{"formula": "SnGeSi", "sg": "Cm", "xc": "DFT (PBE)", "shortest distance between non-H atoms [angstrom]": 2.365}